{"compound": "Na2ZnSnSe3S", "space_group": "Cm", "method": "DFT (PBEsol)", "electron effective mass [electron masses]": 0.18}
{"compound": "Al2B2P3Sb", "space_group": "R3m", "method": "HSE06 hybrid DFT", "electron effective mass [electron masses]": 0.36}